Computed values

PBEsol run on (1 0 0) orthorhombic Mg5Sb surface (space group Cmmm, #65), 11.1 Å film finished: surface energy = 0.66 J/m²
PBEsol run on (0 1 0) monoclinic Ba3Pd2Cu2 surface (space group C2/m, #12), 6.6 Å film finished: surface energy = 0.78 J/m²
mBEEF run on (10-10) hexagonal La3RhAl3Ge2 surface (space group P-62m, #189), 18.7 Å film (remark: doubtful: it includes the strain energy of another functional's geometry) finished: surface energy = 0.89 J/m²
r2SCAN run on (10-10) hexagonal TiNb2Zn6 surface (space group P6/mmm, #191), 12.6 Å film finished: surface energy = 1.83 J/m²
rev-vdW-DF2 run on (1 1 0) tetragonal Zr2TiNbN4 surface (space group P4mm, #99), 11.1 Å film (remark: doubtful: it includes the strain energy of another functional's geometry) finished: surface energy = 1.58 J/m²
r2SCAN run on (0 1 0) orthorhombic Pd6Ag5Bi surface (space group Cmmm, #65), 18.7 Å film finished: surface energy = 1.27 J/m²
LDA run on (11-20) hexagonal TiPdGe surface (space group P63mc, #186), 6.3 Å film (remark: doubtful: it includes the strain energy of another functional's geometry) finished: surface energy = 2.11 J/m²
LDA run on (1 1 0) cubic IrRhZnSn surface (space group F-43m, #216), 6.6 Å film (remark: doubtful: it includes the strain energy of another functional's geometry) finished: surface energy = 1.68 J/m²
r2SCAN run on (1 1 0) tetragonal Ti5Zn4Al surface (space group P4/mmm, #123), 4.0 Å film finished: surface energy = 1.66 J/m²
MACE-MPA-0 (machine-learned potential) run on (1 1 0) orthorhombic K2LiGaAs2 surface (space group Cmce, #64), 14.4 Å film finished: surface energy = 0.39 J/m²
SevenNet-0 (machine-learned potential) run on (1 1 0) tetragonal Ti5Ru surface (space group P4/mmm, #123), 8.5 Å film finished: surface energy = 1.59 J/m²
PET-OMat-S (machine-learned potential) run on BaNi3 (space group P63/mmc), (11-20) surface, 10.2 Å film finished: surface energy = 1.05 J/m²
PBEsol run on Hf3BSe3 (space group P21/m), (010) surface, 3.6 Å film finished: surface energy = 1.37 J/m²
PET-OMat-S (machine-learned potential) run on (1 0 0) tetragonal CaIrCoSi2 surface (space group I-4m2, #119), 5.9 Å film finished: surface energy = 1.72 J/m²
mBEEF run on RbIrPoO6 (space group P312), (11-20) surface, 5.5 Å film (remark: doubtful: it includes the strain energy of another functional's geometry) finished: surface energy = 0.36 J/m²
PBEsol run on (1 1 1) cubic Ni2As surface (space group Fm-3m, #225), 15.6 Å film finished: surface energy = 1.02 J/m²
WC run on (0 0 1) tetragonal HfIn2 surface (space group I41/amd, #141), 13.4 Å film (remark: doubtful: it includes the strain energy of another functional's geometry) finished: surface energy = 1.35 J/m²
PBEsol run on Zn3SSeTe (space group Imm2), (100) surface, 8.1 Å film finished: surface energy = 0.36 J/m²
r2SCAN run on (1 1 0) tetragonal Y4RuNi3 surface (space group P4/mmm, #123), 7.1 Å film finished: surface energy = 1.42 J/m²
LDA run on Ru2Co3 (space group Immm), (110) surface, 8.4 Å film (remark: doubtful: it includes the strain energy of another functional's geometry) finished: surface energy = 2.64 J/m²
HSE06 run on (1 0 0) monoclinic Pt2Ni8Ga surface (space group C2/m, #12), 12.3 Å film (remark: doubtful: it includes the strain energy of another functional's geometry) finished: surface energy = 1.74 J/m²
PBEsol run on (11-20) rhombohedral RuNi2Cu2 surface (space group R-3m, #166), 5.1 Å film finished: surface energy = 2.52 J/m²
MACE-MPA-0 (machine-learned potential) run on (1 0 0) tetragonal ZrPbO4 surface (space group I41md, #109), 10.4 Å film finished: surface energy = 0.71 J/m²
PBEsol run on (0 1 0) monoclinic Pd5Se surface (space group C2/m, #12), 4.3 Å film finished: surface energy = 1.21 J/m²
PBEsol run on Ba3Sr4 (space group I4/mmm), (101) surface, 9.5 Å film finished: surface energy = 0.40 J/m²
MACE-MPA-0 (machine-learned potential) run on Sr2Pt2Al3 (space group C2/m), (001) surface, 12.9 Å film finished: surface energy = 0.92 J/m²
MS-B86bl run on (1 0 0) orthorhombic perovskite ZnGeO3 surface, 5.1 Å film (remark: doubtful: it includes the strain energy of another functional's geometry) finished: surface energy = 0.68 J/m²
PET-OMAD-S (machine-learned potential) run on (11-20) trigonal Hf2ZrTiN4 surface (space group P3m1, #156), 7.7 Å film finished: surface energy = 2.54 J/m²
HSE06 run on rutile VO2 (space group P42/mnm), (101) surface, 4.8 Å film (remark: doubtful: it includes the strain energy of another functional's geometry) finished: surface energy = 0.88 J/m²
r²SCAN+SOC run on HfNbCSn (space group P-3m1), (11-20) surface, 4.9 Å film (remark: doubtful: it includes the strain energy of another functional's geometry) finished: surface energy = 2.11 J/m²
EAM (force field) run on (1 1 0) tetragonal Fe5Co3PtNi surface (space group P4mm, #99), 3.8 Å film finished: surface energy = 1.93 J/m²
r2SCAN run on KCoCl3 (space group P63/mmc), (10-10) surface, 5.9 Å film (remark: doubtful: the reference from which the result counts may be unsound) finished: surface energy = 0.09 J/m²